DFT results

With MS1, we obtain for BeSiAs2 (Amm2) a formation energy per atom of -0.20 eV atom⁻¹. Calculations on tetragonal CoCuCsS2 (I-4m2, #119) with HSE06 hybrid DFT yield a largest atomic spin magnetic moment of 2.469 Bohr magnetons. Calculations on monoclinic GeF4 (tetrafluorogermane) (C2/c, #15) with HSE06+D3 yield a calculated bandgap of 8.31 eV. With HSE06 hybrid DFT, we obtain for Ag2Cu5 (R-3m) an average DOS within approximately ±0.2 eV of the Fermi level of 0.232 states/eV per atom and a relative energy E_rel (reference: I4/mmm structure) of 39.35 meV per atom. With HSE06 hybrid DFT, we obtain for tetragonal AlLuZnSe4 (I-4, #82) a calculated minimum direct energy gap of 3.679 eV and a median of the energy distribution of optical transitions of 6.453 eV. With optPBE-vdW, we obtain for Zn2SbV3O8 (R-3m) (remark: not the ground state) an average DOS within approximately ±0.4 eV of the Fermi level of 0.428 states/eV per atom, an electron spin polarization in an energy window around EF of 91.72 % and a largest atomic spin magnetic moment of 1.872 Bohr magnetons. With DFT (PBEsol), we obtain for monoclinic NbMo2VO8 (P2/m, #10) (biaxially strained by -0.5% in the (100) plane) an average DOS within approximately ±0.4 eV of the Fermi level of 0.550 states/eV per atom, an E(ε) − E(0) of 0.582 meV per atom and an average in-plane stress (σxx + σyy)/2 (tensile > 0) of -1.498 GPa. With evGW0@r²SCAN, we obtain for orthorhombic CH4N2O (Pnma, #62) a calculated bandgap of 8.22 eV. Calculations on ScPtCuZn (F-43m) with r2SCAN meta-GGA yield an average DOS within approximately ±0.2 eV of the Fermi level of 0.471 states/eV per atom and a mean Fermi speed of 6.755 10⁵ m/s. With DFT-LDA, we obtain for orthorhombic SnPb2S3 (Immm, #71) (Imm2 starting structure) an average volume per atom of 24.0 Å³/atom. Calculations on hexagonal HfBe2 (P6/mmm, #191) (+2.25% strain applied along the [11-20] axis) with HSE12s yield an average DOS within approximately ±0.2 eV of the Fermi level of 0.412 states/eV per atom, a mean Fermi speed of 6.496 10⁵ m/s, an E(ε) − E(0) of 5.093 meV per atom and a uniaxial stress σ (positive in tension) of 5.399 GPa. With SG4, we obtain for triclinic SnCd2Pb2Se5 (P-1, #2) (at 3 GPa) (remark: doubtful: the gap is so narrow that the bands may be inverted) an electron band mass of 0.30 m_e. With HSE06 hybrid DFT, we obtain for tetragonal Al2BiLaO6 (P4/mmm, #123) (lattice fixed to that of LaLuAl2O6) a calculated bandgap of 4.51 eV. Calculations on tetragonal CdLiRbSe2 (I-4m2, #119) with r2SCAN meta-GGA yield an electron band mass of 0.21 m_e. Calculations on cubic Fe3ZnS4 (P-43m, #215) with DFT (PBEsol) (remark: not the ground state; doubtful) yield a density ρ of 5.061 g/cm^3, an average nearest-neighbour interatomic distance of 2.214 angstrom, a lattice constant a of 4.912 angstrom and an avg. NN distance at the Fe site (6 neighbors) of 2.285 angstrom. Calculations on monoclinic Nb7Ta2 (C2/m, #12) (at 6 GPa) with DFT (PBEsol) yield an average volume per atom of 17.0 Å³/atom. Calculations on cubic Ti3Te (Pm-3n, #223) (-1% strain applied along the [001] axis) with HSE06 hybrid DFT yield an average volume per atom of 17.2 Å³/atom. Calculations on orthorhombic CoV4 (Fmmm, #69) (at 12 GPa) with r²SCAN+rVV10 yield an average volume per atom of 11.8 Å³/atom. With HSE06 hybrid DFT, we obtain for MgHg2S3 (Cm) (Cm order) a density ρ of 5.806 g/cm^3, an average nearest-neighbour interatomic distance of 2.500 angstrom, a lattice constant a of 7.157 angstrom, a cell length b of 12.40 angstrom, a cell length c of 7.135 angstrom and a conventional-cell β of 109.5 deg. Calculations on trigonal SnPdTi6 (P3, #143) with r2SCAN meta-GGA yield an average volume per atom of 16.9 Å³/atom. With DFT (PBEsol), we obtain for orthorhombic Al2InB2Sb4As (Imm2, #44) an average volume per atom of 24.0 Å³/atom. Calculations on eriochalcite (H4CuO2Cl2) with PBEsol0 yield a magnetic moment of 0.11 μB/atom. Calculations on rhombohedral Sc4CdSb4Se (R3m, #160) with PET-MAD-S 1.6 (machine-learned potential) yield a softest optical mode frequency at q = 0 (negative if unstable) of 17.49 cm-1. Calculations on monoclinic Ni3Pt4CoSi4 (Pm, #6) (biaxially strained by -1.5% in the (001) plane) with r2SCAN meta-GGA yield a first-shell Ni bond distance (max.) of 2.853 angstrom and a strain perpendicular to the (001) plane of 1.732 %. With mBEEF, we obtain for tetragonal Ni3FeY4 (I4/mmm, #139) (remark: doubtful: it includes the strain energy of another functional's geometry) a formation energy per atom of -0.20 eV atom⁻¹. Calculations on K3Ag3SbAs (R3m) with HSE06 hybrid DFT yield a calculated bandgap of 1.88 eV. With DD-r²SCANH, we obtain for tetragonal Y2SrF8 (P4/mmm, #123) a calculated minimum direct energy gap of 12.08 eV. Calculations on monoclinic RbIBr (Cm, #8) with r2SCAN meta-GGA yield a softest optical mode frequency at q = 0 (negative if unstable) of 11.80 cm-1, a ⟨ε∞⟩ of 4.026 and a directionally averaged long-wavelength refractive index of 2.007. Calculations on Cr3Fe (Cmcm) (-0.8% biaxial strain in the (001) plane) with r2SCAN meta-GGA yield an electron spin polarization in an energy window around EF of 37.25 %, a largest atomic spin magnetic moment of 2.174 Bohr magnetons, an E(ε) − E(0) of 115.1 meV per atom and an average in-plane stress (σxx + σyy)/2 (tensile > 0) of -3.217 GPa. Calculations on tetragonal CuRh8 (I4/mmm, #139) with GFN1-xTB (tight binding) yield a Hill-averaged shear modulus GH of 54.34 GPa, a Hill-averaged Young's modulus of 147.9 GPa, an elastic tensor component C11 of 256.6 GPa, an elastic tensor component C12 of 134.5 GPa, an elastic tensor component C13 of 140.0 GPa and an elastic tensor component C33 of 248.3 GPa. With DFT (PBEsol), we obtain for monoclinic CuCo2Zr2 (C2/c, #15) a formation energy per atom of -0.27 eV atom⁻¹. With r2SCAN meta-GGA, we obtain for YCu4Al2 (I4/mmm) an average DOS within approximately ±0.2 eV of the Fermi level of 0.358 states/eV per atom.